Simulation summary

1. Hf(NH2)Cl4 adsorbed on HfN(100) exposing both Hf and N atoms: r2SCAN+rVV10//rev-vdW-DF2 (remark: the same calculation in rev-vdW-DF2 missed its lab check; the program warned about an electronic state) reaction energy to form it from solid hafnium and gaseous HCl, NH3 and H2 -12.38 eV